Simulation summary

Within detailed balance with unit sticking on rev-vdW-DF2, the AlCl/Rh(111) adsorption system (remark: this method missed its lab check on binding energies) is found to have a log10 of the desorption rate constant in s⁻¹ (200 °C) of -19.0, a log10 of the desorption rate constant in s⁻¹ (300 °C) of -13.0 and a log10 of the desorption rate constant in s⁻¹ (400 °C) of -8.8.